Calculated properties

monoclinic hafnium(IV) oxide, C(O)-Y(Hf) complex, charge +2, spin 1/2, on the O site with 3 Hf at a mean 2.08 Å, about C1 symmetry, nucleus: Hf with 6 O at 2.03 to 2.28 Å and 1 C at 2.52 Å, 2.52 Å from the atom with the most spin
functional: HSE06
Voronoi spin population of the atom: 0.051 electrons
integrated s spin density inside the atomic PAW sphere: 0.002 electrons
p-orbital spin population in the atom's PAW sphere: 0.004 electrons
d-projected spin magnetization within the atom's PAW sphere: 0.037 electrons